Sn<sub>2</sub>CGe (Pmm2, No. 25), 4.5 GPa by r²SCAN → density of states within about 0.2 eV of the Fermi level 0.244 states/eV per atom, mean Fermi velocity 8.697 10⁵ m/s
TaNiSi (F-43m) by MS2 → density of states within about 0.2 eV of the Fermi level 0.686 states/eV per atom, mean Fermi velocity 3.991 10⁵ m/s